At the HSE06 level, Mo_Si in 3C-SiC (3C polytype, charge 0, spin 1, about Td symmetry, nucleus: Mo with 4 C at 2.03 Å, part of the defect and with the most spin) (remark: transition-metal guests' couplings missed their lab check; the orbital term is left out, and may be large) shows a ⁹⁵Mo principal hyperfine coupling constant of smallest magnitude of 55.2 MHz, a ⁹⁵Mo HFC tensor principal component (intermediate in magnitude) of 55.2 MHz, a ⁹⁵Mo principal hyperfine coupling constant of largest magnitude of 55.2 MHz and a ⁹⁵Mo Fermi-contact coupling AFC (core-polarization part) of 15.0 MHz.